Calculated properties

Formula	Symmetry	System	Theory	Remark	Result
α-quartz GeO2	P3121	Hf on Ge's site next to N on O's site, charge +1, spin 1, about C1 symmetry	HSE06 hybrid DFT	-	total germanium spin population 0.00 electrons; total hafnium spin population -0.02 electrons; total nitrogen spin population 1.87 electrons; total oxygen spin population 0.14 electrons
germanium (Ge)	-	N-vacancy complex (N<sub>Ge</sub>–V<sub>Ge</sub>), at the measured lattice, charge 0, spin 1/2, about Cs symmetry	PBEsol on HSE06 geometries	probably depends on the cell's size; sensitive to the k-mesh	total germanium spin population 1.00 electrons; total nitrogen spin population 0.00 electrons
zinc-blende SiGe	-	Mn substitutional on Si, an ordered alloy, charge 0, spin 3/2, about C3v symmetry	DD-PBE0 on HSE06 geometries	may be spin-contaminated; sensitive to the k-mesh	total germanium spin population -0.70 electrons; total manganese spin population 3.97 electrons; total silicon spin population -0.27 electrons